Computed values

[a search for hops corrected in HSE06 (with a learned potential, which alone relaxed some or all structures)] tetragonal KNiO2 (I-42d, tetragonal), ion: O, by: vacancy, directions: 3: migration barrier for O by vacancies in all three directions, by HSE06 = 0.80 eV
[a search for hops corrected in HSE06 (with a learned potential, which alone relaxed some or all structures)] orthorhombic Ce6Cu2ZrO16 (Fddd, orthorhombic), ion: O, by: vacancy, directions: 3 (remark: here with no correction for the supercell's size): migration barrier for O by vacancies in all three directions, by HSE06 = 0.31 eV